Computed values

* non-crystalline Ga-Zn oxide of metal composition Ga:Zn = 1:2, Ga atom (with a share of the trapped electrons; neighbours O at 1.86, 1.88 and 2.12 Å; nearest metal Zn at 2.49 Å; 1.48 Å from the defect) at an O vacancy (charge 0; the missing O was bonded to 1 Ga and 2 Zn; nearest metals Zn at 1.4 Å, Ga at 1.5 Å, Zn at 2.2 Å, Ga at 3.2 Å and Ga at 3.5 Å): DFT (r2SCAN) (remark: such values missed their lab check; a learned potential made the glass) ⁷¹Ga QCC (C_Q) 29.8 MHz, ηQ 0.75
* amorphous InGaZnO4 of low density (5.53 g/cm³), Ga atom (bonded to 4 O at 1.81 to 1.91 Å), defect-free, quenched sample 5: DFT (r2SCAN) (remark: such values missed their lab check; a learned potential made the glass) ⁷¹Ga QCC (C_Q) 16.7 MHz, ηQ 0.71
* non-crystalline In-Ga oxide of metal composition In:Ga = 1:5, Ga atom (bonded to 5 O; 3.92 Å from the defect) at interstitial H (charge -1; as H on metal; nearest metals Ga at 1.6 Å, Ga at 2.0 Å, Ga at 2.4 Å, In at 3.1 Å and Ga at 3.2 Å): HSE06 on r2SCAN geometries (remark: such values missed their lab check; a learned potential made the glass; usually not the lowest form at this charge) ⁷¹Ga QCC (C_Q) -25.0 MHz
* amorphous Ga2O3, Ga atom (bonded to 6 O; 2.50 Å from the defect) at interstitial H (charge +1; as a hydroxyl; nearest metals Ga at 2.4 Å, Ga at 2.5 Å, Ga at 2.6 Å, Ga at 2.6 Å and Ga at 2.7 Å): DFT (r2SCAN) (remark: such values missed their lab check; a learned potential made the glass) ⁷¹Ga QCC (C_Q) 9.0 MHz, ηQ 0.86
* non-crystalline Ga-Zn oxide of metal composition Ga:Zn = 5:1, Ga atom (bonded to 5 O at 1.84 to 2.25 Å), quenched sample no. 1, free of defects: HSE06 on r2SCAN geometries (remark: such values missed their lab check; a learned potential made the glass) ⁷¹Ga QCC (C_Q) 17.4 MHz
* amorphous oxide with a metal composition of In:Ga:Zn = 1:1:4, Ga atom (bonded to 4 O; 2.38 Å from the defect) at an O vacancy (charge +2; the missing O was bonded to 2 In, 1 Ga and 1 Zn; nearest metals In at 1.9 Å, Zn at 2.0 Å, Ga at 2.4 Å, In at 2.6 Å and Zn at 3.2 Å): LAK on r2SCAN geometries (remark: such values missed their lab check; a learned potential made the glass) ⁷¹Ga QCC (C_Q) 31.8 MHz
* amorphous oxide with a metal composition of In:Ga:Zn = 1:2:1, Ga atom (bonded to 5 O; 2.71 Å from the defect) at an O vacancy holding one H (charge +1; as H on metal; the missing O was bonded to 1 Ga and 3 Zn; nearest metals Zn at 1.7 Å, Zn at 1.9 Å, Zn at 2.1 Å, Ga at 2.7 Å and In at 3.5 Å): LAK on r2SCAN geometries (remark: such values missed their lab check; a learned potential made the glass; the sign means little, as η is near 1) ⁷¹Ga QCC (C_Q) -24.6 MHz
* amorphous In-Ga-Zn oxide (In:Ga:Zn = 2:2:1), Ga atom (bonded to 5 O at 1.82 to 2.08 Å), defect-free, quenched sample 7: LAK on r2SCAN geometries (remark: such values missed their lab check; a learned potential made the glass) ⁷¹Ga QCC (C_Q) -13.4 MHz
* amorphous In-Ga-Zn oxide (In:Ga:Zn = 1:1:2), Ga atom (bonded to 4 O; 3.99 Å from the defect) at interstitial H (charge -1; as H on metal; nearest metals Zn at 1.6 Å, Zn at 1.9 Å, Zn at 2.6 Å, Ga at 2.8 Å and Zn at 3.2 Å): LAK on r2SCAN geometries (remark: such values missed their lab check; a learned potential made the glass; usually not the lowest form at this charge; the sign means little, as η is near 1) ⁷¹Ga QCC (C_Q) 10.8 MHz
* amorphous oxide with a metal composition of In:Ga:Zn = 1:3:2, Ga atom (bonded to 4 O at 1.81 to 1.93 Å), quenched sample no. 4, free of defects: DFT (r2SCAN) (remark: such values missed their lab check; a learned potential made the glass; the sign means little, as η is near 1) ⁷¹Ga QCC (C_Q) 16.6 MHz, ηQ 0.94
* non-crystalline Ga-Zn oxide of metal composition Ga:Zn = 2:1, Ga atom (neighbours O at 1.82, 1.87, 1.88 and 2.26 Å; H at 1.79 Å; nearest metal Zn at 2.90 Å; 1.76 Å from the defect) at an O vacancy holding one H (charge +1; as H on metal; the missing O was bonded to 3 Ga; nearest metals Ga at 1.8 Å, Ga at 2.0 Å, Ga at 2.3 Å, Zn at 3.2 Å and Ga at 3.3 Å): DFT (r2SCAN) (remark: such values missed their lab check; a learned potential made the glass; the sign means little, as η is near 1) ⁷¹Ga QCC (C_Q) -17.1 MHz, ηQ 0.99
* non-crystalline In-Ga oxide of metal composition In:Ga = 1:1, Ga atom (bonded to 4 O at 1.82 to 1.90 Å) (the higher in coupling of 2 such), quenched sample no. 4, free of defects: DFT (r2SCAN) (remark: such values missed their lab check; a learned potential made the glass) ⁷¹Ga QCC (C_Q) 24.7 MHz, ηQ 0.34
* amorphous oxide with a metal composition of In:Ga:Zn = 1:3:6, Ga atom (bonded to 4 O; 2.59 Å from the defect) at interstitial H (charge -1; as H on metal; nearest metals Zn at 1.7 Å, Zn at 1.7 Å, Ga at 2.6 Å, Zn at 2.7 Å and Ga at 3.0 Å): LAK on r2SCAN geometries (remark: such values missed their lab check; a learned potential made the glass; usually not the lowest form at this charge) ⁷¹Ga QCC (C_Q) 19.5 MHz
* amorphous oxide with a metal composition of In:Ga:Zn = 5:1:3, Ga atom (bonded to 4 O and 1 H; to 4 O without the defect; 2.04 Å from the defect) at interstitial H (charge -1; as H on metal; nearest metals In at 1.8 Å, Ga at 2.0 Å, Ga at 2.6 Å, Zn at 2.8 Å and In at 3.4 Å): DFT (r2SCAN) (remark: such values missed their lab check; a learned potential made the glass; usually not the lowest form at this charge) ⁷¹Ga QCC (C_Q) 14.1 MHz, ηQ 0.25
* amorphous oxide with a metal composition of In:Ga:Zn = 3:1:2, Ga atom (bonded to 5 O; 3.93 Å from the defect) at interstitial H (charge -1; as H on metal; nearest metals In at 1.7 Å, Ga at 2.9 Å, In at 3.0 Å, In at 3.4 Å and In at 3.4 Å): HSE06 on r2SCAN geometries (remark: such values missed their lab check; a learned potential made the glass; usually not the lowest form at this charge) ⁷¹Ga QCC (C_Q) -15.4 MHz